Simulation summary

The point defect Hf_Ti (11-fold site) in GeSi2Ti6 [P31m] (1 in 18) was studied in DFT (PBEsol), where its D(E) averaged from about 0.4 eV below to about 0.4 eV above EF equals 0.700 states/eV per atom. Within r²SCAN+D4, the point defect Zn_Cd^0 in CdTe4Zn3 [P-4m2] (32-atom cell, from the pure elements) is found to have a formation enthalpy of -0.03 eV.